Computed values

[LAK on r²SCAN geometries] amorphous InGaZnO4 of low density (5.24 g/cm³), O atom (bonded to 1 In, 1 Ga and 1 Zn; 3.19 Å from the defect) at an O vacancy (charge 0; the missing O was bonded to 1 Ga and 2 Zn; nearest metals Ga at 1.6 Å, Zn at 1.7 Å, Zn at 2.1 Å, Zn at 2.9 Å and Ga at 3.0 Å) (remark: such values missed their lab check; a learned potential made the glass; includes a lasting rearrangement of the glass): quadrupole coupling C_Q of ¹⁷O = 3.72 MHz
[ωB97M-V/SMD//B3LYP-D4] breaking of the Si–N bond by an aqueous HF₂⁻ ion in a Si(OSiH₃)₃-NHSiH₃ cluster representing silicon oxynitride, 3 further explicit waters, etchant at 1 mol/L, associative path (remark: this method missed its lab check): electronic energy of the product complex relative to the separated reactants = -104.8 kJ/mol
[scalar-relativistic LDA] an isolated pair of neutral V and Fe atoms, lowest electronic state found, head-on collision, by centre-of-mass energy (remark: not checked against measurements): distance of closest approach (at 1000 eV) = 0.507 Å, distance of closest approach (at 3000 eV) = 0.3447 Å
[DFT (r2SCAN)] TiAl [No. 123], F at an interstitial site (Fᵢ), most stable site, F next to 1 Al and 4 Ti (remark: run without spin, though r2SCAN would give the crystal moments): Bader charge of F = -0.99 e, Bader volume of F = 9.2 Å³
[r²SCAN+rVV10] a shorted capacitor of wurtzite GaN (0001) between B-ended TiB2(0001) electrodes, 8 cation planes thick, AlB2-type TiB2 strained to fit the film, abrupt single-domain model, planes counted from the interface that the polarization points away from (remark: not checked against measurements; the electrode is strained by up to 5.2%): density of states at the Fermi level in cation plane 1 = 0.0058 per eV per cation, density of states at the Fermi level in cation plane 2 = 0.00049 per eV per cation, density of states at the Fermi level in cation plane 3 = 9.2e-05 per eV per cation, density of states at the Fermi level in cation plane 4 = 5.8e-05 per eV per cation, density of states at the Fermi level in cation plane 5 = 0.00016 per eV per cation, density of states at the Fermi level in cation plane 6 = 0.00080 per eV per cation
[PBEsol ΔSCF on r²SCAN+rVV10 geometries] clean Co(0001) surface, N atom (bonded to 2 C and Si, and to Co of the surface) of intact adsorbed SiMe3(NMe2), coverage 1.19 per nm² (remark: not checked against measurements): core-level N 1s binding-energy shift (relative to N bonded to 2 C and Si in gaseous SiMe3(NMe2), after adding the adsorbate-free surface's work function) = 0.45 eV
[DFT-PBEsol] a 3-atom Cu cluster on bare Si0.5Ge0.5(100), with buckled dimers (p(2×2)), lowest form found, unreacted with the surface (remark: the same calculation in r2SCAN+rVV10 missed its lab check; may include a change of the surface itself; an atom lies within the surface): binding energy per atom against isolated adatoms (positive if bound) = 0.44 eV, energy per atom relative to the bulk metal = 0.71 eV, binding energy per atom against free atoms (positive if bound) = 3.37 eV
[DFT (r2SCAN)] HfZrO₄ [No. 7], C–C defect pair (C_O–C_O), polar orthorhombic phase, Hf and Zr in alternate (001) planes, charge -2, on the O site with 2 Hf at 2.12 to 2.24 Å and 2 Zr at 2.15 to 2.26 Å and the O site with 2 Zr at 2.03 to 2.16 Å and 1 Hf at 2.13 Å (remark: such values missed their lab check): initial-state O 1s binding-energy shift from the perfect crystal (one atom 3.5 Å from the defect's centre) = -0.22 eV, initial-state O 1s binding-energy shift from the perfect crystal (one atom 4.5 Å from the defect's centre) = -0.43 eV, initial-state O 1s binding-energy shift from the perfect crystal (one atom 4.8 Å from the defect's centre) = -0.60 eV
[LC-ωPBE-D3(BJ)/SMD//B3LYP-D4] the aqueous cleavage of the Si-Ge bond of SiH(GeH3)F-GeH3 (a cluster model of SiGe) by HF, 3 further explicit waters, etchant at 1 mol/L, associative path (remark: this method missed its lab check; ωB97M-V's barriers for Ge and SiGe are far above those from measured etch rates): Gibbs energy barrier at 25 °C (largest rise from the reactants or any minimum reached first) = 99.9 kJ/mol, log10 of the Eyring rate per bond in s⁻¹ (25 °C, 1 mol/L of etchant) = -4.7
[r²SCAN+rVV10] (0001) surface of β-Si₃N₄ bearing 6.0 NH₂ and 6.0 NH per square nanometer, band of the N-H stretch of weakly hydrogen-bonded NH bonded to two Si (2 modes per cell) at the reacting site before the step N-H* + Si(nPr)Cl3 → N-Si(nPr)Cl2* + HCl, 1.5 nm² cell: mean length of the stretching bonds = 1.021 Å, Cartesian force constant between the bond's two atoms (along the bond) = 38.1 eV/Å², hydrogen-bond length from H to N = 2.24 Å
[r²SCAN+rVV10//rev-vdW-DF2] c-CH₂CH₂CH₂CHCHCH adsorbed on TiSi(210) with Si termination (cell axes b < c < a) (remark: the same calculation in rev-vdW-DF2 missed its lab check): formation energy (against CH4(g) and H2(g)) = 5.57 eV
[DFT (r2SCAN)] In₂O₃ in the amorphous phase, In atom (bonded to 5 O and 1 H; to 6 O without the defect; 1.92 Å from the defect) at an O vacancy holding one H (charge -1; as H on metal; the missing O was bonded to 3 In; nearest metals In at 1.8 Å, In at 1.9 Å, In at 2.2 Å, In at 3.5 Å and In at 3.5 Å) (remark: not checked against measurements; a learned potential made the glass; it may ionize in a larger cell; metals trap two of the electrons, and in HSE06 such forms are almost never as stable as charge +1; without the cell's charged background, about 0.2 eV higher per unit of positive charge; with the core hole its sign may differ): initial-state In 1s binding-energy shift (relative to its element's mean in the defect-free film) = -0.07 eV, initial-state In 1s binding-energy shift (relative to the same atom without the defect) = 0.28 eV
[r²SCAN+rVV10] ZrO₂ in the monoclinic P21/c phase, Sc substituting on 12.5% of cation sites and F on 6.25% of anion sites, stress-free, one quasi-random Zr28Sc4O60F4 cell (remark: not checked against measurements): shortest edge of the pseudocubic cell = 5.143 Å, middle edge of the pseudocubic cell = 5.201 Å, longest edge of the pseudocubic cell = 5.313 Å
[DFT-PBEsol] Al₃Sc, open [11-2] step on the (111) surface, L12 structure, unreconstructed, one layer high, from the vicinal (243) surface with terraces 8.6 Å wide, second lowest-energy edge termination in PBEsol at midway chemical potentials, whose least coordinated atom is Al with 6 neighbours, with 0.33 fewer Sc atoms per period than the crystal and its terraces would have, mean over the Al atoms with 11 neighbours within 3.46 Å: outward displacement from the bulk site (normal to the vicinal surface) = 0.10 Å, mean change in its bond lengths from the bulk = 0.1 %
[LAK on r²SCAN geometries] amorphous In-Ga-Zn oxide (In:Ga:Zn = 1:1:2), In atom (neighbours O at 2.11, 2.14, 2.21, 2.24, 2.31 and 2.40 Å; nearest metal Zn at 2.90 Å; 3.91 Å from the defect) at an O vacancy (charge +1; the missing O was bonded to 2 In and 2 Zn; nearest metals Zn at 2.0 Å, In at 2.1 Å, In at 2.3 Å, Zn at 2.4 Å and In at 3.2 Å) (remark: a learned potential made the glass; this form is never the stable one in HSE06): net s spin on the atom (in its PAW sphere) = 0.003 electrons, net p spin on the atom (in its PAW sphere) = 0.000 electrons, net d spin on the atom (in its PAW sphere) = 0.000 electrons
[HSE06+rVV10 on r²SCAN+rVV10 geometries] single Na atom on freestanding monolayer 1H-MoS₂ with an O_S substitutional defect in the upper face, where it lands from above, in a periodic sheet of 81 atoms (remark: the spin state depends on the k-mesh): highest filled level relative to the vacuum (on the atom's side) = -4.01 eV, lowest empty level relative to the vacuum (on the atom's side) = -3.72 eV